DFT results

formula  space group  method  result
orthorhombic VCo5Pt6  Immm, No. 71  r2SCAN  ωp 4.30 eV; root-mean-square Fermi velocity 4.54 ×10⁵ m/s; product of resistivity and mean free path 15.0 ×10⁻¹⁶ Ω m²; lowest plasma frequency ωp 4.03 eV; ħω_p (max) 4.48 eV; resistivity–mean free path product along the best axis 13.3 ×10⁻¹⁶ Ω m²
orthorhombic YNiSn2  Cmcm, No. 63  r2SCAN  ωp 4.09 eV; root-mean-square Fermi velocity 5.91 ×10⁵ m/s; product of resistivity and mean free path 18.8 ×10⁻¹⁶ Ω m²; lowest plasma frequency ωp 3.36 eV; ħω_p (max) 4.45 eV; resistivity–mean free path product along the best axis 16.0 ×10⁻¹⁶ Ω m²
hexagonal Sr2LaAg6  P6/mmm, No. 191  r2SCAN  ωp 3.73 eV; root-mean-square Fermi velocity 5.10 ×10⁵ m/s; product of resistivity and mean free path 19.8 ×10⁻¹⁶ Ω m²; lowest plasma frequency ωp 3.15 eV; ħω_p (max) 3.98 eV; resistivity–mean free path product along the best axis 17.9 ×10⁻¹⁶ Ω m²
Pu2AsS  R-3m  r2SCAN  ωp 0.99 eV; root-mean-square Fermi velocity 0.76 ×10⁵ m/s; product of resistivity and mean free path 39.5 ×10⁻¹⁶ Ω m²; lowest plasma frequency ωp 0.16 eV; ħω_p (max) 1.21 eV; resistivity–mean free path product along the best axis 26.6 ×10⁻¹⁶ Ω m²
monoclinic Y3Cu2Ge4  C2/m, No. 12  r2SCAN  ωp 3.09 eV; root-mean-square Fermi velocity 4.29 ×10⁵ m/s; product of resistivity and mean free path 25.1 ×10⁻¹⁶ Ω m²; lowest plasma frequency ωp 2.20 eV; ħω_p (max) 3.71 eV; resistivity–mean free path product along the best axis 19.0 ×10⁻¹⁶ Ω m²
orthorhombic Cu11As3  Amm2, No. 38  r2SCAN  ωp 3.76 eV; root-mean-square Fermi velocity 6.00 ×10⁵ m/s; product of resistivity and mean free path 22.5 ×10⁻¹⁶ Ω m²; lowest plasma frequency ωp 2.53 eV; ħω_p (max) 5.02 eV; resistivity–mean free path product along the best axis 14.1 ×10⁻¹⁶ Ω m²
BaAgVTe3  P21/m  r²SCAN+rVV10  ωp 0.98 eV; root-mean-square Fermi velocity 1.70 ×10⁵ m/s; product of resistivity and mean free path 103 ×10⁻¹⁶ Ω m²; lowest plasma frequency ωp 0.55 eV; ħω_p (max) 1.40 eV; resistivity–mean free path product along the best axis 55.7 ×10⁻¹⁶ Ω m²
Y4Pd3Si  Pmm2  r2SCAN  ωp 3.20 eV; root-mean-square Fermi velocity 3.67 ×10⁵ m/s; product of resistivity and mean free path 19.9 ×10⁻¹⁶ Ω m²; lowest plasma frequency ωp 1.87 eV; ħω_p (max) 3.80 eV; resistivity–mean free path product along the best axis 14.5 ×10⁻¹⁶ Ω m²
tetragonal CrRhPt  I4mm, No. 107  r2SCAN  ωp 4.81 eV; root-mean-square Fermi velocity 4.64 ×10⁵ m/s; product of resistivity and mean free path 10.8 ×10⁻¹⁶ Ω m²; lowest plasma frequency ωp 3.29 eV; ħω_p (max) 5.42 eV; resistivity–mean free path product along the best axis 8.92 ×10⁻¹⁶ Ω m²
Ca2YSnN  P4/mmm  r2SCAN  ωp 1.12 eV; root-mean-square Fermi velocity 5.84 ×10⁵ m/s; product of resistivity and mean free path 239 ×10⁻¹⁶ Ω m²; lowest plasma frequency ωp 1.04 eV; ħω_p (max) 1.16 eV; resistivity–mean free path product along the best axis 220 ×10⁻¹⁶ Ω m²
monoclinic Ag3Te2Se4  C2/m, No. 12  r²SCAN+rVV10  ωp 3.25 eV; root-mean-square Fermi velocity 5.64 ×10⁵ m/s; product of resistivity and mean free path 28.8 ×10⁻¹⁶ Ω m²; lowest plasma frequency ωp 1.36 eV; ħω_p (max) 4.95 eV; resistivity–mean free path product along the best axis 13.4 ×10⁻¹⁶ Ω m²
cubic Ti2WAl  Fm-3m, No. 225  r2SCAN  ωp 3.57 eV; root-mean-square Fermi velocity 3.14 ×10⁵ m/s; product of resistivity and mean free path 13.1 ×10⁻¹⁶ Ω m²
orthorhombic ZrTaMo2  Imm2, No. 44  r2SCAN  ωp 5.53 eV; root-mean-square Fermi velocity 5.10 ×10⁵ m/s; product of resistivity and mean free path 9.03 ×10⁻¹⁶ Ω m²; lowest plasma frequency ωp 4.52 eV; ħω_p (max) 6.52 eV; resistivity–mean free path product along the best axis 6.48 ×10⁻¹⁶ Ω m²
cubic Ti3AlC  Pm-3m, No. 221  r2SCAN  ωp 3.14 eV; root-mean-square Fermi velocity 3.26 ×10⁵ m/s; product of resistivity and mean free path 16.3 ×10⁻¹⁶ Ω m²
tetragonal Fe6CoGe  P4/mmm, No. 123  r2SCAN  ωp 5.25 eV; root-mean-square Fermi velocity 4.69 ×10⁵ m/s; product of resistivity and mean free path 11.1 ×10⁻¹⁶ Ω m²; lowest plasma frequency ωp 5.15 eV; ħω_p (max) 5.42 eV; resistivity–mean free path product along the best axis 11.0 ×10⁻¹⁶ Ω m²
monoclinic La2Rh2Cu  C2/c, No. 15  r2SCAN  ωp 2.87 eV; root-mean-square Fermi velocity 3.38 ×10⁵ m/s; product of resistivity and mean free path 21.9 ×10⁻¹⁶ Ω m²; lowest plasma frequency ωp 2.69 eV; ħω_p (max) 3.10 eV; resistivity–mean free path product along the best axis 20.3 ×10⁻¹⁶ Ω m²